DFT results

We ran r²SCAN on Sc₈Zr₄ReCo₂InSi₂ (Immm) and found that its formation energy is -0.40 eV per atom.
When a (102)-oriented ordered MgSn₀.₅Si₀.₅P₂ surface (I4̄) is calculated with r²SCAN, the surface energy is 0.87 J/m².
We ran r²SCAN on Ni₃Zn₁₈Si₁₉P₄₀ (P1) and found that its magnetic moment is 0.00 μB per atom.
We ran r²SCAN on YCo₄Al (Cccm) and found that its formation energy is -0.21 eV per atom.
We ran r²SCAN on Sc₃In₂N₂ (R3̄m) and found that its volume is 16.4 Å³ per atom.
When Na₂TiN₂ (C2/c) is calculated with r²SCAN, the volume is 14.6 Å³ per atom.
When NaCl-type LaO is calculated with r²SCAN, the elongation of the equilibrium shape is 1, the flatness of the equilibrium shape is 1, the share of the equilibrium shape on its main form of face is 63 %, the mean surface energy of the equilibrium shape is 0.92 J/m², the formation energy of a 5 nm particle is -2.926 eV per atom and the sphericity of the equilibrium shape is 0.90.
We ran r²SCAN+rVV10 on CsBa₂₀O₂₀ (Fmmm) and found that its bulk modulus is 24 GPa.
When Li₂ZnGeS₄ (Pmn2₁) is calculated with r²SCAN, without spin-orbit coupling, over all directions, the electron effective mass is 0.46 electron masses.
When Ga₂GeS (I4̄2d) is calculated with r²SCAN, the formation energy is -0.38 eV per atom.
We ran HSEsol on TlAg₃Zn₈Al₄Te₁₆ (P4̄m2) and found that its magnetic moment is 0.00 μB per atom.
When PbTcO₃ (C2/c) is calculated with HSE06, the calculated least direct gap is 2.47 eV.
We ran r²SCAN+U on MnFe₂Sb₂(PO₄)₆ (R3̄) and found that its bulk modulus is 73 GPa.
We ran r²SCAN on YNi₃Ge₃ (P4/nmm) and found that its magnetic moment is 0.00 μB per atom.
We ran r²SCAN on Ni7Zn6Ge2 (R-3m) and found that its bulk modulus is 155 GPa.
When V₃O₇ (C2/c) is calculated with r²SCAN+rVV10, the formation energy is -2.54 eV per atom.
When LaMoN₃ (Pna2₁) is calculated with r²SCAN, the magnetic moment is 0.00 μB per atom.
When CdBeS₂ (I4̄2d) is calculated with r²SCAN, the density is 4.04 g/cm³, the energy above competing phases is 36 meV/atom and the cohesive energy is 3.67 eV/atom.
When PtGe2O6 (Pbcn) is calculated with HSE06, the calculated least direct gap is 3.69 eV and the calculated band gap with spin-orbit coupling is 3.62 eV.
We ran r²SCAN on ScCoSi (Pnma) and found that its formation energy is -0.79 eV per atom.
We ran r²SCAN+rVV10 on ScGe₂VSe₆ (F222) and found that its magnetic moment is 0.00 μB per atom.
When a Ga_Ge center in α-quartz GeO₂ is calculated with r²SCAN, against HSE06's band edges, the Ga's acceptor level above the valence-band top is 2.24 eV and the defect's deepest level, from the nearer band edge is 2.24 eV.
We ran r²SCAN on the (10-1) surface of V2S3 (P21/m) and found that its adsorption energy of whole CH4 in r2SCAN is -0.08 eV.
When the (001) surface of Mo2N (I41/amd) is calculated with the study of adsorption in HSE06 (starting from r²SCAN's structures), the adsorption energy of H by HSE06 is -0.35 eV.
When BaSiS3 (Pnma) is calculated with r²SCAN, the formation energy is -1.51 eV per atom.
When NaGeO(OH)₃ (R3̄) is calculated with HSE06, the calculated band gap is 5.87 eV.
When Al (Fm3̄m) is calculated with r²SCAN, the formation energy is 0.00 eV per atom.
When GaVO₄ (P3₁21) is calculated with G0W0@r²SCAN (with r²SCAN's spin-orbit coupling added), the calculated least direct gap by G0W0 with spin-orbit coupling is 6.04 eV and the calculated excess of the least direct gap over the band gap by G0W0 with spin-orbit coupling is 0.00 eV.
When CaYHf8C3N7 (R3m) is calculated with r²SCAN, the density is 11.35 g/cm³, the energy above competing phases is 5 meV/atom, the cohesive energy is 7.41 eV/atom and the states at Fermi level is 0.19 per eV per atom.
When Mg₃VS₄ (Cmmm) (start: r²SCAN) is calculated with DFT (r²SCAN), the band gap of the r2SCAN run from which G0W0 starts is 1.85 eV.
We ran HSE06 on Gd₄Si₃O₁₂ (I4̄3d) and found that its formation energy is -3.30 eV per atom.
When PtAl₇F₂₄ (C2/m) is calculated with r²SCAN0, the calculated band gap is 4.33 eV.